Simulation summary

r²SCAN+rVV10 gives the reaction [C8H20NSi]* + HfCl4 → Cl* + [C8H20NSi]HfCl3* at a full inhibitor layer of (tert-butyl)(dimethylamino)dimethylsilane (bound by SiMe2(tBu)(NMe2) → SiC8H20N* + ½ H2; 2.0 per nm²) on clean tungsten (110) surface (in-plane cell area 1.48 nm²) (remark: not checked against measurements) a ΔE, separated reactants → adsorbed products of 0.37 eV.

HSE06-D3(BJ)//r²SCAN+rVV10 gives methoxo(methyl)bis(methylcyclopentadienyl)hafnium adsorbed on HfO2 (amorphous, bare surface) (in-plane cell area 1.19 nm²) (remark: not checked against measurements; crowded by its periodic images; one patch of a glass that a learned potential made; the adsorbed molecule has a nearly broken bond) an energy of molecular adsorption, with negative values meaning bound of -3.06 eV.

r²SCAN+rVV10 predicts that the reaction O-H* + Mo(PhEt)2 → O-Mo(PhEt)(PhEt·H)* (Mo(PhEt)2 = bis(ethylbenzene)molybdenum) on dried amorphous SiO2, with strained, exposed Si and 1.4 free OH per nm² (1.45 nm² cell) (remark: this method missed its lab check on barriers; a lower path may exist; one patch of a glass that a learned potential made; the slab has a lower form) has an E_TS − E_IS, with the adsorbed state as initial state (IS) of 1.60 eV and a saddle-point energy relative to the isolated reactants of 0.52 eV.

rev-vdW-DF2//r²SCAN+rVV10 gives the reaction C6H9* + H2 → BuCCH + H* at a full inhibitor layer of 1-hexyne (bound by BuCCH → C6H9* + ½ H2; 6.3 per nm²) on clean ruthenium (0001) surface (in-plane cell area 1.57 nm²) (remark: r2SCAN+rVV10 missed its lab check on layers' densities and losses; a higher saddle may lie on the way; a lower path may exist) an E_TS − E_IS, with the adsorbed state as initial state (IS) of 1.34 eV and a saddle-point energy relative to the isolated reactants of 1.29 eV.

transition-state theory on rev-vdW-DF2//r²SCAN+rVV10 predicts that the reaction [C6H5S]* + MoCl5 → Cl* + [C6H5S]MoCl4* at a full inhibitor layer of benzenethiol (bound by PhSH → C6H5S* + ½ H2; 2.8 per nm²) on TiN (100), bare (supercell area 1.78 nm², p_gas = 10 Pa) (remark: not checked against measurements; from a constrained structure, not a true saddle; in the adsorbed product the ligand only bridges to the surface; no saddle was found; the product can fall back, so it assumes a further step that takes 1 s; with estimated vibrations) has a log10 of the net rate per site in s⁻¹ at 250 °C, for this reaction in the absence of competing ones of -1.5, a log10 of the net rate per site in s⁻¹ at 400 °C, for this reaction in the absence of competing ones of -1.1 and a log10 of the net rate per site in s⁻¹ at 550 °C, for this reaction in the absence of competing ones of -1.6.

optB88-vdW//r²SCAN+rVV10 gives the reaction [C6H6N]* + SiH(NMe2)3 → NMe2* + [C6H6N]SiH(NMe2)2 (SiH(NMe2)3 = tris(dimethylamino)silane) at a full inhibitor layer of aniline (bound by aniline → C6H6N* + ½ H2; 5.4 per nm²), less one molecule per cell, on clean copper (111) surface (in-plane cell area 1.48 nm²) (remark: not checked against measurements; a lower path may exist; a surface atom is drawn up, over an unknown barrier; an inhibitor lifts off the surface, over an unknown barrier; from a constrained structure, not a true saddle) a saddle-point energy relative to the isolated reactants of 3.22 eV and an E_TS − E_IS, with the adsorbed state as initial state (IS) of 3.95 eV.

r²SCAN+rVV10 gives the reaction Ru(tmm)(CO)3 → C7H5O3Ru* + H* (by C-H scission; Ru(tmm)(CO)3 = tricarbonyl(trimethylenemethane)ruthenium) at a full inhibitor layer of 3-hexyne (bound by hexyne → C6H9* + ½ H2; 3.0 per nm²), less one molecule per cell, on clean platinum (111) surface (in-plane cell area 1.67 nm²) an interatomic distance between the reacting carbon and hydrogen atoms at the transition state of 1.55 angstrom, an interatomic distance between the reacting hydrogen and platinum atoms at the transition state of 1.64 angstrom and an interatomic distance between the reacting carbon and platinum atoms at the transition state of 2.02 angstrom.

transition-state theory on r²SCAN+rVV10 predicts that H2 adsorbed on β-Si3N4(0001) with 6.0 OH and 6.0 NH per nm², carrying the product of O-H* + Mo(PhEt)2 → O-Mo(PhEt)(PhEt·H)* (1.50 nm² cell) (remark: not checked against measurements; the reference surface relaxed to a lower form; the slab has a lower form) has a log10 A (s⁻¹), molecular desorption, 250 °C of 12.8, a 250 °C rate constant for desorption as the intact molecule, as log10(k/s⁻¹) of 13.0, a 350 °C rate constant for desorption as the intact molecule, as log10(k/s⁻¹) of 13.0 and a 450 °C rate constant for desorption as the intact molecule, as log10(k/s⁻¹) of 12.9.

transition-state theory on r²SCAN+rVV10 gives the reaction [C4H9S]* + InMe3 → Me* + [C4H9S]InMe2* (InMe3 = trimethylindium) at a full inhibitor layer of butanethiol (bound by BuSH → C4H9S* + ½ H2; 5.9 per nm²), less one molecule per cell, on clean molybdenum (110) surface (supercell area 1.54 nm², p_gas = 10 Pa) (remark: not checked against measurements; from a constrained structure, not a true saddle; the top may be a constrained point on the way into the layer; with estimated vibrations) a log10 of the prefactor of the reaction from the adsorbed state in s⁻¹ at 250 °C of 12.1 and a log10 of the rate constant from the adsorbed state in s⁻¹ at 250 °C of 3.4.

transition-state theory on optB88-vdW//r²SCAN+rVV10 gives the reaction Ru(acac)(CO)2* + H2 → RuH(CO)2* + Hacac on hydroxylated monoclinic ZrO2(-111), with 4.5 bridging OH per nm², carrying the product of Ru(acac)2(CO)2 → Ru(acac)(CO)2* + acac* (supercell area 1.33 nm², p_gas = 10 Pa) (remark: not checked against measurements; a higher saddle may lie on the way; the precursor's own reaction is doubtful) a log10 of the net rate per site in s⁻¹ at 150 °C, for this reaction in the absence of competing ones of -13.9, a log10 of the net rate per site in s⁻¹ at 250 °C, for this reaction in the absence of competing ones of -10.3, a log10 of the net rate per site in s⁻¹ at 350 °C, for this reaction in the absence of competing ones of -8.2 and a log10 of the net rate per site in s⁻¹ at 450 °C, for this reaction in the absence of competing ones of -6.7.

RPBE//r²SCAN+rVV10 gives the reaction MoF6 → MoF5* + F* on bare NiAl(110) (0.92 nm² cell) (remark: r2SCAN+rVV10 missed its lab check on barriers; a higher saddle may lie on the way; a lower path may exist; other bonds change too; the adsorbed molecule has a nearly broken bond) an E_TS − E_IS, with the adsorbed state as initial state (IS) of 0.02 eV.

transition-state theory on ωB97M-V//r²SCAN+rVV10 gives MoO2Cl2 adsorbed on a full inhibitor layer of octylphosphonic acid (bound by OctPO3H2 → OctPO3H2*; 4.5 per nm²), less one molecule per cell, on amorphous Al2O3 film surface with an areal OH density of 7.2/nm² (in-plane cell area 1.11 nm²) (remark: not checked against measurements; one patch of a glass that a learned potential made; the reference layer relaxed to a lower form; the slab has a lower form; with estimated vibrations) an E_a(molecular desorption, 400 °C) in the Arrhenius rate law of 1.02 eV, a 250 °C rate constant for desorption as the intact molecule, as log10(k/s⁻¹) of 7.4, a 400 °C rate constant for desorption as the intact molecule, as log10(k/s⁻¹) of 9.6 and a 550 °C rate constant for desorption as the intact molecule, as log10(k/s⁻¹) of 11.0.